Calculations on Sn$_2$Cr$_3$Se$_8$ (space group C2/m) with MACE-MPA-0 (machine-learned potential) yield a wavenumber of the lowest-lying optical phonon at the Brillouin zone centre (negative if imaginary) of 48.31 cm^-1. Calculations on RbLiAg2Se2 (space group C2/m) with GGA-PBEsol yield a wavenumber of the lowest-lying optical phonon at the Brillouin zone centre (negative if imaginary) of 35.83 cm^-1, an orientationally averaged electronic relative permittivity ε$_r$,∞ of 4.663 and a long-wavelength refractive index n$_∞$ averaged over polarisation directions of 2.159. Calculations on WTaSiGe$_3$ (space group C2) with PET-OMat-S (machine-learned potential) yield a wavenumber of the lowest-lying optical phonon at the Brillouin zone centre (negative if imaginary) of 101.7 cm^-1. With HSE, we obtain for Ti$_7$GaN$_2$ (space group Fm$\bar{3}$m) a wavenumber of the lowest-lying optical phonon at the Brillouin zone centre (negative if imaginary) of 104.9 cm^-1. Calculations on Zn2SiSe4 (space group Fd-3m) with LDA yield a wavenumber of the lowest-lying optical phonon at the Brillouin zone centre (negative if imaginary) of 16.84 cm^-1. Calculations on BaSrScRuO$_6$ (space group F$\bar{4}$3m) with GGA-PBEsol (remark: not the ground state) yield a wavenumber of the lowest-lying optical phonon at the Brillouin zone centre (negative if imaginary) of -48.83 cm^-1. Calculations on CmPt$_2$ (space group Fd$\bar{3}$m) with GGA-PBEsol yield a wavenumber of the lowest-lying optical phonon at the Brillouin zone centre (negative if imaginary) of 46.30 cm^-1. Calculations on Pt$_7$Co (space group Fm$\bar{3}$m) with HSE (remark: doubtful) yield a wavenumber of the lowest-lying optical phonon at the Brillouin zone centre (negative if imaginary) of 80.63 cm^-1. With MACE-MPA-0 (machine-learned potential), we obtain for V$_4$CrIr$_5$ (space group P4/mmm) a wavenumber of the lowest-lying optical phonon at the Brillouin zone centre (negative if imaginary) of 43.70 cm^-1. Calculations on K$_3$Nb$_2$S$_{11}$ (space group C2/c) with GGA-PBEsol yield a wavenumber of the lowest-lying optical phonon at the Brillouin zone centre (negative if imaginary) of 23.90 cm^-1. With PET-OMat-S (machine-learned potential), we obtain for InAl$_4$P$_4$As (space group R3m) a wavenumber of the lowest-lying optical phonon at the Brillouin zone centre (negative if imaginary) of 48.06 cm^-1. Calculations on SbO2IF8 (space group P21/c) (at 6 GPa) with r2SCAN+D3(BJ) yield a wavenumber of the lowest-lying optical phonon at the Brillouin zone centre (negative if imaginary) of 65.98 cm^-1.